{"formula": "model native oxide of W: a-WO3, 4.1 OH nm⁻²", "case": "reaction O-H* + Ru(EtCp)2 → O-Ru(EtCp)* + EtCpH (Ru(EtCp)2 = bis(ethylcyclopentadienyl)ruthenium) at a full inhibitor layer of acetic acid (bound by AcOH + OH* → C2H3O2* + H2O; 3.4 per nm²), less one molecule per cell,, 1.46 nm² supercell, gas pressure 10 Pa", "xc": "transition-state theory on rev-vdW-DF2//r²SCAN+rVV10", "remark": "not checked against measurements; one patch of a glass that a learned potential made; the separated products may be too high; with estimated vibrations", "Arrhenius activation energy of desorption of the gaseous product (250 °C) [eV]": 0.72, "log10 of the rate constant of desorption of the gaseous product in s⁻¹ (250 °C)": 12.6}
{"formula": "gas-phase dissociative ionization e⁻ + guan → (CH3)2CHNC(N(CH3)2)NC(CH3)2⁺ + H + 2 e⁻", "case": "parent molecule: the neutral radical of the N,N'-diisopropyl-2-dimethylamidoguanidinato ligand", "xc": "PBE0-D3(BJ)//ωB97X-D3(BJ)", "remark": "not checked against measurements", "thermochemical threshold energy at 0 K [eV]": 8.15}
{"formula": "the transition state of the gas-phase abstraction SiH2I2 + CH3 → SiHI2 + CH4", "case": "doublet path", "xc": "ωB97X-D3(BJ)", "Si-H distance (breaking bond) [Å]": 1.57, "Si-H Mayer bond order (breaking bond)": 0.75, "C-H distance (forming bond) [Å]": 1.64, "C-H Mayer bond order (forming bond)": 0.26}
{"formula": "reaction Ru(C2H5)Cp(CO)2* → Ru(cyclo[CCHCHCHCH])(C2H5)(CO)2* + H* on Ru(0001) precovered with 10.1 O per nm²", "case": "1.59 nm² surface supercell", "xc": "r²SCAN+rVV10//rev-vdW-DF2", "remark": "the same calculation in rev-vdW-DF2 missed its lab check on clean surfaces' barriers", "activation barrier from the adsorbed reactant [eV]": 1.37}
{"formula": "densified amorphous SiO2", "case": "one Ar atom, at one cell's lowest site, centred 2.43 Å from the nearest atom of the undisturbed glass, closest contact Ar to O 2.75 Å", "xc": "r²SCAN+rVV10", "remark": "not checked against measurements; the glass is a bond-switching model", "solution energy (from the free gas, negative if bound) [eV]": 0.26, "zero-point correction to the solution energy [eV]": 0.02}
{"formula": "the reaction SiO* → O* + Si* on Mo(110) precovered with 10.7 O per nm²", "case": "1.12 nm² cell", "xc": "harmonic transition-state theory on r²SCAN+rVV10//rev-vdW-DF2", "remark": "the same calculation in rev-vdW-DF2 missed its lab check on clean surfaces' barriers; the layer has a lower arrangement that the search missed; the saddle has no imaginary mode on a rigid slab; the layer rearranges into a higher form than its reference, and a lower one may exist", "log10 of the forward rate constant in s⁻¹ (200 °C)": 4.9, "log10 of the forward rate constant in s⁻¹ (300 °C)": 6.2, "log10 of the forward rate constant in s⁻¹ (400 °C)": 7.2, "log10 of the backward rate constant in s⁻¹ (300 °C, per site at unit coverages)": 3.0}
{"formula": "cubic metallic silver", "sg": "Fm-3m", "case": "P_Ag", "xc": "r²SCAN + defect scattering theory", "residual resistivity in the dilute limit [μΩ cm per at.%]": 8.70}
{"formula": "amorphous HfO2 with 6.7 F per nm²", "case": "N atom (bonded to 2 C, and to Hf of the surface) of intact adsorbed pyridine, coverage 0.84 per nm²", "xc": "r²SCAN ΔSCF on r²SCAN+rVV10 geometries", "remark": "not checked against measurements; one small patch, and a learned potential made the glass; the surface is metastable, as it has a lower form", "core-level N 1s binding-energy shift (relative to N bonded to 2 C in gaseous pyridine) [eV]": 0.85, "initial-state part of the N 1s shift (relative to N bonded to 2 C in gaseous pyridine) [eV]": 2.26, "final-state (screening) part of the N 1s shift (relative to N bonded to 2 C in gaseous pyridine) [eV]": -1.41}
{"formula": "amorphous InGaZnO4", "case": "Ga atom (neighbours O at 1.83, 1.85, 1.90 and 1.90 Å; nearest metal Zn at 3.01 Å; 4.36 Å from the defect) at an O vacancy (charge +1; the missing O was bonded to 2 In, 1 Ga and 1 Zn; nearest metals In at 2.0 Å, Zn at 2.2 Å, Ga at 2.3 Å, In at 2.8 Å and Zn at 3.2 Å)", "xc": "LAK on r²SCAN geometries", "remark": "a learned potential made the glass; it may ionize in a larger cell; this form is never the stable one in HSE06", "net s spin on the atom (in its PAW sphere) [electrons]": 0.007, "net p spin on the atom (in its PAW sphere) [electrons]": 0.006, "net d spin on the atom (in its PAW sphere) [electrons]": 0.001}
{"formula": "amorphous Si3N4 with surface densities of 4.3 NH2 and 4.3 NH per nm²", "case": "reaction N-H* + Ru(dmbd)(CO)3 → N-Ru(CO)3(dmbd·H)* (Ru(dmbd)(CO)3 = tricarbonyl(2,3-dimethylbutadiene)ruthenium), 1.16 nm² surface unit cell", "xc": "optB88-vdW//r²SCAN+rVV10", "remark": "r2SCAN+rVV10 missed its lab check on barriers; a lower path may exist; its edge-sharing tetrahedra may be unusually reactive; one patch of a glass that a learned potential made; the slab has a lower form", "activation barrier (from the adsorbed state) [eV]": 1.90, "transition-state energy (relative to the separated reactants) [eV]": 0.98}
{"formula": "Ir(111) surface with a 1/4 ML (2×2) oxygen overlayer in fcc hollow sites", "case": "Si atom (bonded to 3 N and H) of intact adsorbed SiH(NMe2)3, surface concentration Γ = 0.98 nm⁻²", "xc": "r²SCAN on r²SCAN+rVV10 geometries", "remark": "at best metastable, as a reacted form is lower", "Bader charge of Si (ground state) [e]": 2.93, "Bader charge of Si (with the core hole, counting its charge) [e]": 2.57, "adsorbate's gain of Bader electrons with the core hole (which overstates the charge transfer)": 0.56}
{"formula": "a-SiO2 (1 OH per 6 Si, Si36O75H6 supercell)", "case": "reaction Si-OH + HCl → Si-Cl + H2O of one molecule with one Si-OH bond, at one 1.61 Å bond picked for a low transition state, with the attacked Si bonded to 4 O, and the leaving O to 1 H and 1 Si at an angle of 125° to the bond, at the transition state", "xc": "r²SCAN+rVV10", "remark": "the glass is a bond-switching model; the highest of 2 saddles", "Bader charge of the attacked Si [e]": 3.24, "Bader charge of the leaving O [e]": -1.45, "Bader charge of the molecule's Cl [e]": -0.73, "Bader charge of the transferred H [e]": 0.69}
{"formula": "gas-phase reaction SiCl3I → SiCl3 + I", "xc": "a collision-limit estimate on ωB97M-V//PBE0-D3(BJ)", "remark": "not checked against measurements", "log10 of an upper bound on the high-pressure rate constant in s⁻¹ (200 °C)": -15.6, "log10 of an upper bound on the high-pressure rate constant in s⁻¹ (300 °C)": -10.0, "log10 of an upper bound on the high-pressure rate constant in s⁻¹ (400 °C)": -6.0}
{"formula": "the reaction CH2C(O)CHNCHO* → OCHNCHCO* + CH2* on Cu(111)", "xc": "rev-vdW-DF2", "C-C distance in the transition state (breaking bond) [Å]": 2.40, "magnitude of the transition state's imaginary frequency (rigid slab) [cm-1]": 58, "net Bader charge on the adsorbate in the transition state [e]": -1.43, "zero-point correction to the forward barrier [eV]": -0.12}
{"formula": "cubic cobalt monoaluminide", "sg": "Pm-3m", "case": "isolated 0.42 nm thick (100) slab, 3-layer slab, Al-terminated on both sides", "xc": "PBEsol", "density of states at the Fermi level [states/(eV atom)]": 0.562}
{"formula": "bixbyite In2O3", "sg": "Ia-3", "case": "interstitial F, charge -1, no free-carrier scattering, 1e20 defects/cm³", "xc": "PBEsol (partly with r²SCAN force constants) + T-matrix and Boltzmann transport", "remark": "the same calculation in r2SCAN missed its lab check on dopants that give free carriers; the defect's scattering is probably a little low", "mean phonon-defect scattering rate (0.5 THz) [ns⁻¹]": 0.032, "mean phonon-defect scattering rate (1 THz) [ns⁻¹]": 0.43, "mean phonon-defect scattering rate (1.5 THz) [ns⁻¹]": 1.8, "mean phonon-defect scattering rate (2 THz) [ns⁻¹]": 5.1, "mean phonon-defect scattering rate (3 THz) [ns⁻¹]": 21, "mean phonon-defect scattering rate (4 THz) [ns⁻¹]": 29}
{"formula": "H-covered Si(100)-(2×1) at 1 ML (one H per dimer atom)", "case": "reaction Si-H* + SiCl4 → Si-SiCl3* + HCl (ligand exchange on a hydrogen-ended surface), surface cell area 1.18 nm²", "xc": "transition-state theory on ωB97M-V//r²SCAN+rVV10 with a CCSD(T) cluster correction", "remark": "not checked against measurements", "log10 of the rate of crossing the barrier in s⁻¹ (from the gas at 1 Torr, per free site, 100 °C)": -23.2, "log10 of the rate of crossing the barrier in s⁻¹ (from the gas at 1 Torr, per free site, 200 °C)": -17.8, "log10 of the rate of crossing the barrier in s⁻¹ (from the gas at 1 Torr, per free site, 300 °C)": -14.3, "log10 of the rate of crossing the barrier in s⁻¹ (from the gas at 1 Torr, per free site, 400 °C)": -11.8, "log10 of the rate constant of crossing the barrier in s⁻¹ (from the adsorbed state, 100 °C)": -16.6, "log10 of the rate constant of crossing the barrier in s⁻¹ (from the adsorbed state, 200 °C)": -10.4}
{"formula": "V_O with 2 added F near the a-HfO2/a-InGaZn4O7 interface", "case": "z = 1.8 Å into amorphous HfO2, with z = 0 at interface 1", "xc": "r²SCAN", "remark": "one site in one model; the defect moves or rebonds away from this site; a lower structure may be missing; not checked against measurements", "binding energy (positive if bound) relative to 2 free F atoms (Fermi level at the VBM of amorphous InGaZn4O7) [eV]": 5.35, "binding energy (positive if bound) relative to 2 free F atoms (Fermi level at mid-gap of amorphous InGaZn4O7) [eV]": 6.67, "binding energy (positive if bound) relative to 2 free F atoms (Fermi level at the CBM of amorphous InGaZn4O7) [eV]": 8.00}
{"formula": "reaction of HF with GeF3–SnH3 (model compound for GeSn) that cleaves the Ge–Sn linkage in aqueous solution", "case": "3 additional H2O treated explicitly, etchant at 1 mol dm⁻³, associative route as a second alternative to the lowest found", "xc": "r²SCAN-D4/SMD//B3LYP-D4", "remark": "this method missed its lab check", "Gibbs energy barrier at 25 °C (largest rise from the reactants or any minimum reached first) [kJ/mol]": 164.8}
{"formula": "the gas-phase dissociative ionization e⁻ + Ir(CO)(NO) → Ir(CO) + NO⁺ + 2 e⁻", "xc": "B2GP-PLYP-D3(BJ)//ωB97X-D3(BJ)", "remark": "not checked against measurements", "thermochemical threshold energy at 0 K [eV]": 12.35}